First-principles data

[r2SCAN-L] AuMgCaSi2 (I-4m2): N(E) within ~0.2 eV of E_F = 0.207 states/eV per atom
[PBEsol] D03 AlFe3, (111) plane strained biaxially by +2%: N(E) within ~0.2 eV of E_F = 0.905 states/eV per atom, mean Fermi velocity ⟨v_F⟩ = 2.408 10⁵ m/s, spin polarisation near the Fermi level = -47.73 %, largest local magnetic moment (spin contribution) = 2.353 μB, magnetocrystalline anisotropy energy (MAE, easy axis positive) = -0.032 meV per atom, volumetric magnetocrystalline anisotropy K_mc (positive for easy axis, negative for easy plane) = -0.439 MJ/m³; vs measured: unstrained AlFe3 (D03, Fm-3m): ordered moment = 1.46 μB (for Fe, 298 K, A site, neutron diffraction), magnetic anisotropy constant = -0.008 MJ/m³ (300 K, ordered)
[r2SCAN] HfV2Ta6C6 (Immm), -2.4% biaxial strain in the (010) plane: E_strained − E_unstrained = 22.89 meV per atom, avg. in-plane stress (+ = tension) = -12.79 GPa
[HSE12s] AlCoRhMn (F-43m) (remark: doubtful): isotropic shear modulus μ (Hill approximation) = 59.50 GPa, Young's modulus (Voigt–Reuss–Hill average) = 154.5 GPa, C11 = 175.7 GPa, C12 = 103.3 GPa, C44 = 83.07 GPa, Voigt-Reuss-Hill Poisson ratio ν_VRH = 0.298
[r2SCAN] MoZrSi (Pnma), (001) plane strained biaxially by -0.75%: lattice parameter a = 6.937 Å, unit-cell parameter b = 3.498 Å, c-axis length = 8.257 Å, density = 7.136 g/cm³, average nearest-neighbor distance ⟨d_NN⟩ = 2.588 Å, minimum first-shell distance around Zr = 2.731 Å
[LDA] SnNi5 (Cmmm), (001) plane strained biaxially by +3%: N(E) within ~0.2 eV of E_F = 1.490 states/eV per atom
[LDA] Zr2CaBaO6 (Amm2) (remark: doubtful: it includes the strain energy of another functional's geometry): formation energy per atom = -3.61 eV atom⁻¹
[r2SCAN] Pt7W (Fm-3m): N(E) within ~0.2 eV of E_F = 1.203 states/eV per atom, isotropic shear modulus μ (Hill approximation) = 76.70 GPa, Young's modulus (Voigt–Reuss–Hill average) = 211.3 GPa, C11 = 360.6 GPa, C12 = 249.7 GPa, C44 = 95.32 GPa
[PET-OMat-S (machine-learned potential)] Al2CoNi2MnTi2 (P-4m2): C44 = 100.3 GPa, Voigt-Reuss-Hill Poisson ratio ν_VRH = 0.299, isotropic aggregate V_P = 6.652 km s⁻¹, transverse sound velocity v_t of the polycrystalline aggregate = 3.564 km s⁻¹, Debye temperature Θ_D from the average sound velocity = 509.7 K
[PBEsol] Fe6Cu3PdNi2 (P4/mmm) (remark: without LO-TO splitting): ω_max(Γ) = 283 cm-1
[HSE06] CrNa2O4 (R-3), (0001) plane strained biaxially by -1%: calculated smallest direct gap = 4.405 eV
[HSE06] LaNi2Ge (Cmcm), -0.8% biaxial strain in the (001) plane: calculated E_gap = 0.00 eV
[rVV10] Co2Nb (P63/mmc), (0001) plane strained biaxially by +1.6%: magnetic moment = 0.29 μB/atom
[PET-MAD-S 1.6+D3(BJ) (machine-learned potential)] AsFCl2 (Cm) (remark: doubtful: it relaxed to a cell whose proportions differ from the given one's by over 8%): lowest zone-center optical phonon frequency (negative if imaginary) = 53.66 cm-1
[PBEsol] CrTiWC3 (P-6m2), P-6m2 site ordering, fraction of unlike pairs = 0%: formation energy per atom = -0.14 eV atom⁻¹
[CHGNet 0.3.0 (machine-learned potential)] BaSiV2O8 (P-3m1): isotropic shear modulus μ (Hill approximation) = 27.81 GPa, Young's modulus (Voigt–Reuss–Hill average) = 74.07 GPa, C11 = 157.9 GPa, C12 = 94.29 GPa, C13 = 39.31 GPa, C33 = 75.55 GPa